DFT results

DFT (r2SCAN) predicts that the (21-30) surface of Hf2NiAl3 (P63/mmc) has a vacuum work function of 4.09 eV.

DFT (r2SCAN) gives the (10-11) surface of TiO (P-62m) a vacuum work function of 3.46 eV. As measured, TiO (phase not stated) has a work function of 4.7 eV (photoemission spectroscopy).

DFT (r2SCAN) predicts that the (110) surface plane of TiCo2B4 (Immm) (spin polarization neglected) has a vacuum work function of 4.76 eV.

r2SCAN+rVV10 gives the (111) surface plane of Sc6Mg2C (Fm-3m) a vacuum work function of 3.97 eV.